Computed values

hollandite-type manganese dioxide; r2SCAN+U; energy of the FM state above the lowest magnetic order (collinear or noncollinear) 21 meV per magnetic atom
MnIrSi (space group Pnma); LDA; energy of the FM state above the lowest magnetic order (collinear or noncollinear) 46 meV per magnetic atom
Mn₄SiB₂ (space group Cmmm, no. 65); r²SCAN; energy of the FM state above the lowest magnetic order (collinear or noncollinear) 11 meV per magnetic atom
CaZn₃Fe₈O₁₆ (space group C2, no. 5); r2SCAN+U; energy of the FM state above the lowest magnetic order (collinear or noncollinear) 79 meV per magnetic atom